According to r²SCAN + SOC, RhSbS (space group Pmn21) has a valence spin splitting of 14 meV, a valence spin splitting coefficient α of 0.40 eV Å, a conduction spin splitting of 0.00 meV and a conduction spin splitting coefficient α of 0.08 eV Å. According to DFT-r2SCAN, CaY2 (space group I4/mmm) has a reflectance (450 nm) of 57 %, a reflectance (550 nm) of 59 %, a reflectance (633 nm) of 60 % and a reflectance (650 nm) of 60 %. According to DFT-r2SCAN, Ag6SbO6 (space group P-31c) has a volume of 14.2 Å³/atom. At the DFT-r2SCAN level, RbNiPaS3 (space group Cmcm) shows an energy of formation of -1.58 eV/atom. According to r²SCAN+U shifted to the HSE06 gap, TiFe3O6 (space group P1) has a refractive index at long wavelengths of 2.48, an electronic permittivity of 6.15, a refractive index at 589 nm of 2.33, a birefringence at long wavelengths of 0.262, a birefringence at 589 nm of 0.514 and an onset of direct absorption at 1 per μm of 1.52 eV. At the DFT-r2SCAN level, Ni2Au2In (space group P4/mbm) shows a wavelength (dip in reflectance) of 480 nm and a reflectance (dip in reflectance) of 50 %. At the DFT-r2SCAN level, CaTi4N6 (space group Cmcm) shows a bulk over shear modulus of 1.57, a longitudinal sound speed of 9.40 km/s, a transverse sound speed of 5.51 km/s, a mean sound speed of 6.11 km/s, a Debye temperature of 828 K and a minimum lattice thermal conductivity of 2.4 W/(m K). According to DFT-r2SCAN, BiAgPd3 (space group P2_1/m) has a unscreened plasma energy of free electrons of 4.75 eV, a least unscreened plasma energy over polarisations of 4.25 eV, a plasmonic quality −ε1/ε2 at 633 nm of 0.38, a sunlight absorbed by an opaque piece of 37 %, a daylight through a 10 nm film of 27 % and a width of hyperbolic range of 0.00 eV. According to DFT-r2SCAN, K3CmF8 (space group I4/mmm) has an energy above hull of 8 meV/atom, a cohesive energy of 4.15 eV/atom, a density of 4.21 g/cm³, a net moment of 5 μB per formula unit and a formation energy with spin-orbit coupling of -3.073 eV/atom. According to r²SCAN shifted to the HSE06 gap, AgLiO (space group I4/mmm) has a refractive index at 589 nm (across c) of 2.36 and a refractive index at 589 nm (along c) of 2.23. At the r²SCAN+rVV10 level, BiGaBa3 (space group C2/m) shows a volume of 41.8 Å³/atom. At the r²SCAN+U+rVV10 level, Pb2MnBr6 (space group C2/m) shows a net moment of 0.00 μB/atom.